Calculated properties

crystal, space group, system, method, remark, result
Si, -, "substitutional C dopant complexed with a substitutional In dopant, charge 0, spin 1/2, about Cs symmetry, nucleus: Si with 4 Si at 2.36 Å, 3.78 Å from the atom with the most spin, mean of 2 alike, the lower in isotropic coupling's size of 2 such", PBEsol on HSE06 geometries, the cell is far too small for this state; the isotropic part lacks core polarization, isotropic ²⁹Si hyperfine coupling a -1.76 MHz; axial ²⁹Si hyperfine coupling b (A∥ = a + 2b) -1.70 MHz
bulk CuCl, F-43m, etch reaction CuCl(s) + CF3COOH(g) → Cu(CF3COO)(g) + HCl(g), ωB97M-V//r²SCAN+rVV10, only r2SCAN+rVV10 has a lab check's verdict, overall reaction energy per atom removed 2.89 eV
wurtzite ZnO, P63mc, "Mo on Zn's site, charge +3, spin 1/2, about Cs symmetry, nucleus: Zn with 4 O at 1.95 to 2.09 Å, 3.46 Å from the atom with the most spin, mean of 2 alike", r²SCAN on HSE06 geometries, -, quadrupole coupling eQVzz/h of ⁶⁷Zn 18.2 MHz; net spin on the atom (in its Voronoi cell) 0.007 electrons
GaAs, F-43m, "Al on Ga's site at the Ga core of the 90° Shockley partial, Burgers vector 1/6⟨112⟩, line along ⟨110⟩, glide plane (111), core structure: glide set, with the double-period reconstruction, one defect per 16.0 Å of line", DFT (r2SCAN), this method missed its lab check in Si, "binding energy to the dislocation (positive if they attract, Fermi level 0.21 eV above the valence band) 0.04 eV; binding energy to the dislocation (positive if they attract, Fermi level 0.82 eV above the valence band) 0.03 eV"
the aqueous cleavage of the Ge-Ge bond of GeH2(OH)-GeH3 (a cluster model of germanium) by acid hydrolysis with H3O⁺, -, "3 further explicit waters, etchant at 1 mol/L, direct path with no adduct", ωB97M-V/SMD//B3LYP-D4, "this method missed its lab check; probably too high, as the hydronium must stay beside the bond", "Gibbs energy of the reactant complex relative to the separated reactants (25 °C) 19.8 kJ/mol; Gibbs energy of the transition state relative to the separated reactants (Ge-O forms, Ge-Ge breaks and H transfer, 25 °C) 180.8 kJ/mol; Gibbs energy of the product complex relative to the separated reactants (25 °C) 20.6 kJ/mol"
hydroxylated monoclinic HfO₂ (1̄11) facet with 2.3 terminal OH and 2.3 μ-OH groups per nm², -, "Cl atom (in Cl4W; bonded to W, and to Hf of the surface; Cl-W 2.44 Å, Cl-surface Hf 2.73 Å; one of 2 alike) of the adsorbed product of the step O-H* + WCl5 → O-WCl4* + HCl, coverage 0.76 per nm²", r²SCAN on r²SCAN+rVV10 geometries, the product may have lower forms, "Bader charge of Cl (ground state) -0.62 e; Bader charge of Cl (with the core hole, counting its charge) 0.02 e; adsorbate's gain of Bader electrons with the core hole (which overstates the charge transfer) 0.21; range of the initial-state Cl 2p3/2 shifts over the like atoms (highest less lowest) 0.06 eV"
IrSi, #62, "Br hopping between interstitial positions, at rest Br takes a site of Si and pushes that atom out, at the highest saddle for diffusion along [010], Br next to 4 Si and 4 Ir, host Si displaced off the lattice sites", DFT (r2SCAN), -, Bader charge of Br -0.48 e; Bader volume of Br 17.2 Å³
anatase TiO2 with 3 B for Ti and 1 interstitial B in 12 formula units, -, "lowest arrangement found, stress-free, space group P1, the ideal anatase cell's axes a ≤ b", PBEsol on r²SCAN+rVV10 geometries, not checked against measurements, mean Born effective charge of O along a -2.71 e; mean Born effective charge of O along b -2.55 e; mean Born effective charge of O along c -2.27 e
GaAl₃P₄, #215, "As-on-Ga substitution, an ordered alloy", r²SCAN with HSE06 band edges, such peaks were too low in GaN, emission peak if radiative (hole capture at charge 0) 1.12 eV
dissociation of adsorbed N₂H₄ into 2 adsorbed NH₂ on Mo(321) with 3.6 preadsorbed N(CH₃)₂ per nm², -, 1.11 nm² cell, r²SCAN+rVV10//rev-vdW-DF2, the same calculation in rev-vdW-DF2 missed its lab check on clean surfaces' barriers, "activation barrier from the adsorbed reactant 0.50 eV; reverse activation barrier from the separately adsorbed products 4.02 eV; energy of the transition state less that on the clean surface, both relative to the gas 1.03 eV"
rutile GeO₂, #136, "Cd-on-Ge substitution, charge 0, spin 1, about D2h symmetry, nucleus: O with 2 Ge at 1.84 to 1.87 Å and 1 Cd at 2.06 Å, 2.06 Å from the atom with the most spin, mean of 4 alike", hybrid DFT (HSE06), -, principal ¹⁷O hyperfine value (smallest in size) -0.33 MHz; principal ¹⁷O hyperfine value (middle in size) -0.86 MHz; principal ¹⁷O hyperfine value (largest in size) -65.6 MHz; core-polarization part of the isotropic ¹⁷O hyperfine coupling 18.1 MHz
a single Zr adatom at a B step (with a triangular microfacet) of Hf(0001), -, -, transition-state theory on r²SCAN+rVV10 with PBEsol's prefactor, "this method missed its lab check on barriers; the slab's magnetism may be an artefact; only a scale, as the barrier is under 3 kT", rate per path of hopping along the step's foot (100 °C) 9.4e+10 s⁻¹; rate per path of hopping along the step's foot (250 °C) 2.2e+11 s⁻¹; rate per path of hopping along the step's foot (400 °C) 3.6e+11 s⁻¹
As dangling-bond defect (two Ga back bonds) in the near-interface region of the Al₂O₃/GaAs(001) stack with As-terminated GaAs, -, "0.7 Å into the GaAs from interface 1, the upper As-terminated (001) face of GaAs against Al2O3, total charge 0, reaction: among the atoms of As-H + HF, a step that breaks As-H and F-H and forms As-As and H-H", r²SCAN+rVV10, one path at one site in one model; a more direct path may be much lower; a doubtful saddle; no saddle lies above both ends; not checked against measurements, energy of the transition state relative to the neutral passivated site alone and HF in the gas -0.46 eV
the gas-phase abstraction RhH(PF3)4 + OH → Rh(PF3)4 + H2O, -, -, ωB97X-D3(BJ), -, Hirshfeld charge on the Rh in the first product -0.02 e; O-H distance (new bond in the second product) 0.96 Å; O-H Mayer bond order (new bond in the second product) 1.00; Hirshfeld charge on the O in the second product -0.33 e
Si at a Σ = 11 (332)[11̄0] symmetric tilt GB in body-centred cubic W, -, one solute atom per 0.94 nm², DFT (r2SCAN), only its sign was checked against measurements, Rice-Wang change in the work of separation per solute atom (negative if embrittling) (solute at its most stable site on either fracture surface) -1.01 eV; change in the work of separation per area (solute at its most stable site on either fracture surface) -0.17 J/m²
clean silver (111) surface, -, "ordered monolayer of the carboxylic acid C13H10O2 (R-COOH → RCOO* + ½ H2, R = biphenyl-4-yl), 3.97 molecules per nm², 2 per cell", r²SCAN+rVV10 on rev-vdW-DF2 geometries, this kind of calculation missed its lab check; such changes were mostly too negative, change in work function on coating -0.67 eV